Computed values

According to DFT (r2SCAN), the barium gold scandium oxide Ba<sub>3</sub>Au<sub>2</sub>Sc<sub>2</sub>O<sub>5</sub> [I4/mmm, tetragonal] has a magnetic moment per atom of 0.00 μ_B/atom.

According to DFT (r2SCAN), Ge3 Si2 Y3 [P-62m, hexagonal] has a magnetic moment per atom of 0.00 μ_B/atom.

At the r2SCAN+rVV10 level, the rubidium nickel phosphide Rb<sub>2</sub>NiP<sub>2</sub> [Cmcm, orthorhombic] shows a magnetic moment per atom of 0.00 μ_B/atom.

According to DFT (r2SCAN), the barium aluminum antimonide Ba<sub>3</sub>AlSb<sub>3</sub> [Cmce, orthorhombic] has a magnetic moment per atom of 0.00 μ_B/atom.

According to DFT (r2SCAN), the calcium platinum silicide CaPtSi [I4<sub>1</sub>md, tetragonal] has a magnetic moment per atom of 0.00 μ_B/atom.

At the DFT (r2SCAN) level, the sodium vanadium boride NaVB<sub>4</sub> [P6/mmm, hexagonal] shows a magnetic moment per atom of 0.00 μ_B/atom.

According to DFT (r2SCAN), the gadolinium magnesium iron hydride GdMgFeH<sub>6</sub> [F-43m, cubic] (remark: the magnetic order is undecided) has a magnetic moment per atom of 0.89 μ_B/atom.

At the DFT (r2SCAN) level, the calcium magnesium tungsten oxide Ca<sub>5</sub>MgW<sub>2</sub>O<sub>12</sub> [R3, rhombohedral] shows a magnetic moment per atom of 0.00 μ_B/atom.

At the DFT (r2SCAN) level, Li2SrMg5P2 [P4/nmm] shows a magnetic moment per atom of 0.00 μ_B/atom.

At the r2SCAN+rVV10 level, the strontium indium iodide SrIn<sub>4</sub>I<sub>6</sub> [P4/mnc, tetragonal] shows a magnetic moment per atom of 0.00 μ_B/atom.

At the DFT (r2SCAN) level, the calcium lanthanum zinc telluride CaLa<sub>3</sub>Zn<sub>4</sub>Te<sub>2</sub> [R-3m, rhombohedral] shows a magnetic moment per atom of 0.11 μ_B/atom.

At the r2SCAN+rVV10 level, ZrI<sub>3</sub> (zirconium triiodide) [P6<sub>3</sub>/mcm, hexagonal] shows a magnetic moment per atom of 0.00 μ_B/atom.

According to DFT (r2SCAN), Al3B4N [P3m1] has a magnetic moment per atom of 0.00 μ_B/atom.

At the DFT (r2SCAN) level, the vanadium iron germanide VFeGe [F-43m, cubic] shows a magnetic moment per atom of 0.31 μ_B/atom.

At the r2SCAN+rVV10 level, K1 S1 Sc1 Se1 [P2/m, monoclinic] shows a magnetic moment per atom of 0.00 μ_B/atom.

At the DFT (r2SCAN) level, the cesium tungsten molybdenum oxide Cs<sub>6</sub>W<sub>2</sub>MoO<sub>12</sub> [Fddd, orthorhombic] shows a magnetic moment per atom of 0.00 μ_B/atom.

According to r2SCAN+rVV10, the scandium beryllium boride ScBeB [P-6m2, hexagonal] has a magnetic moment per atom of 0.00 μ_B/atom.

According to r2SCAN+rVV10, the yttrium phosphide YP<sub>3</sub> [R-3m, rhombohedral] has a magnetic moment per atom of 0.00 μ_B/atom.

At the BEEF-vdW level, SrTeO<sub>3</sub> (strontium tellurite) [Ama2, orthorhombic] shows a magnetic moment per atom of 0.00 μ_B/atom.

At the DFT-PBEsol level, the palladium indium telluride PdIn<sub>2</sub>Te<sub>3</sub> [P-3m1, trigonal] shows a magnetic moment per atom of 0.00 μ_B/atom.

According to DFT-PBEsol, the calcium tin antimonide CaSnSb<sub>2</sub> [P4/mmm, tetragonal] has a magnetic moment per atom of 0.00 μ_B/atom.

According to DFT (r2SCAN), Al1 C1 Lu1 O1 [P-3m1, trigonal] has a magnetic moment per atom of 0.00 μ_B/atom.

At the DFT (r2SCAN) level, LiGaH<sub>4</sub> (lithium tetrahydridogallate) [I-4, tetragonal] shows a magnetic moment per atom of 0.00 μ_B/atom.

At the DFT (r2SCAN) level, the bismuth thorium oxide Bi<sub>2</sub>ThO<sub>5</sub> [C2/m, monoclinic] shows a magnetic moment per atom of 0.00 μ_B/atom.